crystal	space group	system	theory	average DOS within approximately ±0.4 eV of the Fermi level [states/eV per atom]	total energy per atom referenced to zero strain [meV per atom]	tension-positive uniaxial stress [GPa]
Ti2CN	P3m1	[0001] axis strained by +2.4%, remaining dimensions unchanged	DFT-PBE	0.326	8.125	11.64